Simulation summary

formula & symmetry & case & functional & remark & E_f [eV] \\
\hline
Sc2GeTe & R-3m & neutral Sc vacancy, 28-atom cell, from the pure elements & HSE & doubtful: it includes the strain energy of another functional's geometry & 4.53 \\
Mg3Cd3S2Se4 & Cm, monoclinic & neutral missing Se atom (site 4 of 4), 36-atom cell, from the pure elements & HSE & doubtful: it includes the strain energy of another functional's geometry & 3.83 \\
Ge3Si7C2 & Cm, monoclinic & neutral missing Si atom (site 4 of 7), 36-atom cell, from the pure elements & GGA-PBEsol & - & 2.64 \\
TiNb2WC2 & Pm, monoclinic & neutral Ti interstitial, 24-atom cell, from the pure elements & BEEF-vdW & doubtful: it includes the strain energy of another functional's geometry & 5.14 \\
TaW4Mo & P-3m1, trigonal & neutral missing W atom (next to 3 Ta and 5 W), 36-atom cell, from the pure elements & r2SCAN+D3(BJ)+SOC & doubtful: it includes the strain energy of another functional's geometry & 4.02 \\
Cd5S3Te2 & Cm & neutral Cd-on-Te antisite (site 1 of 2), 30-atom cell, from the pure elements & GGA-PBEsol & - & 2.53 \\
Zr3Pd4P4 & Immm, orthorhombic & neutral missing P atom (8-fold site), 33-atom cell, from the pure elements & r²SCAN & - & 2.26 \\
Sb3AsTe3 & C2/m & neutral Sb vacancy (site 1 of 3), 42-atom cell, from the pure elements & rVV10 & - & 1.50 \\
MgZn7O8 & R3m, rhombohedral & neutral missing O atom (site 2 of 8), 48-atom cell, from the pure elements & MACE-MPA-0 (machine-learned potential) & - & 4.25 \\
MnPt9Sn2 & P4/mmm, tetragonal & neutral missing Pt atom (site 1 of 4), 24-atom cell, from the pure elements & PET-OMat-S (machine-learned potential) & - & 1.81 \\
Ta5WMo6 & Immm & neutral Ta vacancy (site 1 of 3), 24-atom cell, from the pure elements & HSE & doubtful: it includes the strain energy of another functional's geometry & 5.28 \\
InAl2As3 & Cmc21 & neutral Al vacancy, 36-atom cell, from the pure elements & r2SCAN+D3(BJ)-ATM & doubtful: it includes the strain energy of another functional's geometry & 4.54 \\